Calculated properties

formula & symmetry & theory & result \\
\hline
hexagonal AsC$_2$STi$_4$ & #187 & r²SCAN & Ti–C nearest-neighbor distance 2.16 Å; Ti–S nearest-neighbor distance 2.51 Å; Ti–As nearest-neighbor distance 2.61 Å \\
orthorhombic FePZr$_2$ & #38 & r²SCAN & Fe–P nearest-neighbor distance 2.42 Å; Zr–Fe nearest-neighbor distance 2.69 Å; Zr–P nearest-neighbor distance 2.71 Å \\
rhombohedral BiO$_6$SbZn$_2$ & #146 & r²SCAN & Zn–O nearest-neighbor distance 1.91 Å; Sb–O nearest-neighbor distance 2.00 Å; Bi–O nearest-neighbor distance 2.23 Å \\
monoclinic Ag$_4$Al$_2$Mg$_3$ & #12 & r²SCAN & Ag–Al nearest-neighbor distance 2.60 Å; Mg–Ag nearest-neighbor distance 2.93 Å; smallest magnesium–magnesium separation d$_{min}$ 2.93 Å \\